Computed values

At the GGA-PBEsol level, wurtzite-structure GaN with 33.3% of its cation sites occupied by La ((0001) layer biaxially strained by +2%, one Ga32La16N48 quasirandom cell, no configurational averaging) (remark: the same calculation in r2SCAN+rVV10 missed its lab check) shows an ion-clamped dielectric constant perpendicular to c of 7.66 and a high-frequency relative permittivity ε_∞ along c of 7.52.

According to HSE06, wurtzite AlN with Sr on 8.33% of the cation sites and Ti on 8.33% of the cation sites (stress-free, one quasi-random Al40Sr4Ti4N48 cell) (remark: the same calculation in r2SCAN+rVV10 missed its lab check) has an ion-clamped dielectric constant perpendicular to c of 4.62 and a high-frequency relative permittivity ε_∞ along c of 4.85.

At the r²SCAN level, Y-doped wurtzite AlN with Y on 16.7% of cation sites, confined to alternate (0001) planes (supercell of Al40Y8N48, σ_ij = 0 for all components) (remark: the same calculation in r2SCAN+rVV10 missed its lab check) shows an ion-clamped dielectric constant perpendicular to c of 4.78 and a high-frequency relative permittivity ε_∞ along c of 4.76.

According to LDA, GaN (wurtzite), Zn content 16.7% and Nb content 8.33% of cation sites (stress-free, Ga36Zn8Nb4N48 SQS supercell, one configuration) (remark: the same calculation in r2SCAN+rVV10 missed its lab check) has an ion-clamped dielectric constant perpendicular to c of 6.39 and a high-frequency relative permittivity ε_∞ along c of 6.65.

According to r²SCAN+rVV10, AlN (wurtzite), Mg content 16.7% and Ti content 16.7% of cation sites ((0001) layer biaxially strained by +3%, one Al32Mg8Ti8N48 quasirandom cell, no configurational averaging) (remark: this method missed its lab check) has an ion-clamped dielectric constant perpendicular to c of 5.05 and a high-frequency relative permittivity ε_∞ along c of 5.41.

At the LDA level, wurtzite GaN with Zn on 33.3% of the cation sites and Ta on 16.7% of the cation sites (stress-free, one quasi-random Ga24Zn16Ta8N48 cell) (remark: the same calculation in r2SCAN+rVV10 missed its lab check) shows an ion-clamped dielectric constant perpendicular to c of 6.87 and a high-frequency relative permittivity ε_∞ along c of 7.32.

According to LDA, wurtzite-structure GaN with 33.3% of its cation sites occupied by Sc ((0001) layer biaxially strained by -2%, one Ga32Sc16N48 quasirandom cell, no configurational averaging) (remark: the same calculation in r2SCAN+rVV10 missed its lab check) has an ion-clamped dielectric constant perpendicular to c of 6.10 and a high-frequency relative permittivity ε_∞ along c of 6.32.

At the GGA-PBEsol level, AlN (wurtzite), Mg content 16.7% and Hf content 16.7% of cation sites ((0001) layer biaxially strained by +1%, one Al32Mg8Hf8N48 quasirandom cell, no configurational averaging) (remark: the same calculation in r2SCAN+rVV10 missed its lab check) shows an ion-clamped dielectric constant perpendicular to c of 5.22 and a high-frequency relative permittivity ε_∞ along c of 5.55.

At the LDA level, wurtzite-structure Al0.75Sc0.25N with 16.7% of its cation sites occupied by La ((0001) layer biaxially strained by 0%, one Al28Sc12La8N48 quasirandom cell, no configurational averaging) (remark: the same calculation in r2SCAN+rVV10 missed its lab check) shows an ion-clamped dielectric constant perpendicular to c of 6.24 and a high-frequency relative permittivity ε_∞ along c of 6.36.

At the LDA level, GaN (wurtzite), Sr content 8.33% and Ge content 8.33% of cation sites (stress-free, Ga40Sr4Ge4N48 SQS supercell, one configuration) (remark: the same calculation in r2SCAN+rVV10 missed its lab check; the atoms moved further after the cell was relaxed, which leaves some stress) shows an ion-clamped dielectric constant perpendicular to c of 6.03 and a high-frequency relative permittivity ε_∞ along c of 6.20.

According to HSE06, the wurtzite polymorph of GaN (at zero stress) (remark: the same calculation in r2SCAN+rVV10 missed its lab check) has an ion-clamped dielectric constant perpendicular to c of 5.08 and a high-frequency relative permittivity ε_∞ along c of 5.22.

According to r²SCAN+rVV10, Al0.75Sc0.25N (wurtzite), Mg content 8.33% and Si content 8.33% of cation sites (stress-free, Al28Sc12Si4Mg4N48 SQS supercell, one configuration) (remark: this method missed its lab check) has an ion-clamped dielectric constant perpendicular to c of 4.81 and a high-frequency relative permittivity ε_∞ along c of 5.05.

According to r²SCAN, AlN (wurtzite), Ga content 16.7% and Y content 16.7% of cation sites (stress-free, Al32Ga8Y8N48 SQS supercell, one configuration) (remark: the same calculation in r2SCAN+rVV10 missed its lab check) has an ion-clamped dielectric constant perpendicular to c of 4.91 and a high-frequency relative permittivity ε_∞ along c of 5.01.

At the HSE06 level, wurtzite Al0.75Sc0.25N with B on 12.5% of the cation sites (stress-free, one quasi-random Al30Sc12B6N48 cell) (remark: the same calculation in r2SCAN+rVV10 missed its lab check) shows an ion-clamped dielectric constant perpendicular to c of 4.77 and a high-frequency relative permittivity ε_∞ along c of 4.95.

At the LDA level, wurtzite Al0.67Sc0.33N with Ga on 8.33% of the cation sites ((0001) film at -2% biaxial strain, one quasi-random Al28Sc16Ga4N48 cell) (remark: the same calculation in r2SCAN+rVV10 missed its lab check) shows an ion-clamped dielectric constant perpendicular to c of 5.43 and a high-frequency relative permittivity ε_∞ along c of 5.69.

According to GGA-PBEsol, wurtzite-structure AlN with 16.7% of its cation sites occupied by La ((0001) layer biaxially strained by -1%, one Al40La8N48 quasirandom cell, no configurational averaging) (remark: the same calculation in r2SCAN+rVV10 missed its lab check) has an ion-clamped dielectric constant perpendicular to c of 5.64 and a high-frequency relative permittivity ε_∞ along c of 5.80.

At the LDA level, wurtzite AlN with Be on 8.33% of the cation sites and Ti on 8.33% of the cation sites (stress-free, one quasi-random Al40Be4Ti4N48 cell) (remark: the same calculation in r2SCAN+rVV10 missed its lab check) shows an ion-clamped dielectric constant perpendicular to c of 4.94 and a high-frequency relative permittivity ε_∞ along c of 5.37.

At the r²SCAN level, wurtzite Al0.75Sc0.25N with Si on 6.25% of the cation sites and compensating vacancies on 2.08% of the cation sites ((0001) film at +2% biaxial strain, one quasi-random Al32Sc12Si3N48 cell) (remark: the same calculation in r2SCAN+rVV10 missed its lab check) shows an ion-clamped dielectric constant perpendicular to c of 4.82 and a high-frequency relative permittivity ε_∞ along c of 5.04.

At the r²SCAN level, Al0.75Sc0.25N (wurtzite), Ca content 8.33% and Zr content 8.33% of cation sites (stress-free, Al28Sc12Zr4Ca4N48 SQS supercell, one configuration) (remark: the same calculation in r2SCAN+rVV10 missed its lab check) shows an ion-clamped dielectric constant perpendicular to c of 5.19 and a high-frequency relative permittivity ε_∞ along c of 5.43.

According to LDA, GaN (wurtzite), Zn content 8.33% and Si content 8.33% of cation sites ((0001) layer biaxially strained by 0%, one Ga40Zn4Si4N48 quasirandom cell, no configurational averaging) (remark: the same calculation in r2SCAN+rVV10 missed its lab check) has an ion-clamped dielectric constant perpendicular to c of 5.64 and a high-frequency relative permittivity ε_∞ along c of 5.85.

According to r²SCAN, wurtzite-type Zn0.67Mg0.33O containing 8.33 at.% substitutional selenium on an anion basis (stress-free, Zn32Mg16O44Se4 SQS supercell, one configuration) (remark: the same calculation in r2SCAN+rVV10 missed its lab check) has an ion-clamped dielectric constant perpendicular to c of 3.95 and a high-frequency relative permittivity ε_∞ along c of 4.09.

At the LDA level, AlN (wurtzite), Mg content 4.17% and Si content 4.17% of cation sites (stress-free, Al44Mg2Si2N48 SQS supercell, one configuration) (remark: the same calculation in r2SCAN+rVV10 missed its lab check) shows an ion-clamped dielectric constant perpendicular to c of 4.46 and a high-frequency relative permittivity ε_∞ along c of 4.68.

According to r²SCAN+rVV10, wurtzite Al0.75Sc0.25N with Mg on 4.17% of the cation sites and Si on 4.17% of the cation sites (stress-free, one quasi-random Al32Sc12Si2Mg2N48 cell) (remark: this method missed its lab check) has an ion-clamped dielectric constant perpendicular to c of 4.80 and a high-frequency relative permittivity ε_∞ along c of 5.02.

According to r²SCAN+rVV10, AlN (wurtzite), Ca content 8.33% and Si content 8.33% of cation sites ((0001) layer biaxially strained by -3%, one Al40Ca4Si4N48 quasirandom cell, no configurational averaging) (remark: this method missed its lab check) has an ion-clamped dielectric constant perpendicular to c of 4.30 and a high-frequency relative permittivity ε_∞ along c of 4.56.

According to GGA-PBEsol, wurtzite-structure Al0.67Sc0.33N with 4.17% of its cation sites occupied by Gd (stress-free, Al30Sc16Gd2N48 SQS supercell, one configuration) (remark: the same calculation in r2SCAN+rVV10 missed its lab check) has an ion-clamped dielectric constant perpendicular to c of 5.58 and a high-frequency relative permittivity ε_∞ along c of 5.86.

According to r²SCAN+rVV10, hexagonal wurtzite Zn0.67Mg0.33O having Li on 8.33% of its cation sites and compensating vacancies on 4.17% of its O sites (stress-free, Zn28Mg16Li4O46 SQS supercell, one configuration) (remark: this method missed its lab check) has an ion-clamped dielectric constant perpendicular to c of 3.52 and a high-frequency relative permittivity ε_∞ along c of 3.59.

At the HSE06 level, wurtzite-structure Al0.75Sc0.25N with 16.7% of its cation sites occupied by In (stress-free, Al28Sc12In8N48 SQS supercell, one configuration) (remark: the same calculation in r2SCAN+rVV10 missed its lab check) shows an ion-clamped dielectric constant perpendicular to c of 4.89 and a high-frequency relative permittivity ε_∞ along c of 5.10.

According to r²SCAN+rVV10, cation-deficient wurtzite AlN with 2.08% of cation sites vacant to compensate O on 6.25% of anion sites (-2% biaxially strained (0001) film, modeled with a cell of Al47N45O3) (remark: this method missed its lab check) has an ion-clamped dielectric constant perpendicular to c of 4.05 and a high-frequency relative permittivity ε_∞ along c of 4.27.

According to GGA-PBEsol, wurtzite-structure Al0.67Sc0.33N with 12.5% of its cation sites occupied by Gd (stress-free, Al26Sc16Gd6N48 SQS supercell, one configuration) (remark: the same calculation in r2SCAN+rVV10 missed its lab check) has an ion-clamped dielectric constant perpendicular to c of 5.89 and a high-frequency relative permittivity ε_∞ along c of 6.17.

At the LDA level, wurtzite-structure GaN with 33.3% of its cation sites occupied by Y ((0001) layer biaxially strained by +3%, one Ga32Y16N48 quasirandom cell, no configurational averaging) (remark: the same calculation in r2SCAN+rVV10 missed its lab check) shows an ion-clamped dielectric constant perpendicular to c of 6.66 and a high-frequency relative permittivity ε_∞ along c of 6.64.

According to GGA-PBEsol, wurtzite AlN with Gd on 8.33% of the cation sites ((0001) film at -3% biaxial strain, one quasi-random Al44Gd4N48 cell) (remark: the same calculation in r2SCAN+rVV10 missed its lab check) has an ion-clamped dielectric constant perpendicular to c of 4.89 and a high-frequency relative permittivity ε_∞ along c of 5.14.

At the r²SCAN level, hexagonal wurtzite Al0.67Sc0.33N having Be on 6.25% of its cation sites and compensating vacancies on 2.08% of its N sites (stress-free, Al29Sc16Be3N47 SQS supercell, one configuration) (remark: the same calculation in r2SCAN+rVV10 missed its lab check) shows an ion-clamped dielectric constant perpendicular to c of 4.99 and a high-frequency relative permittivity ε_∞ along c of 5.24.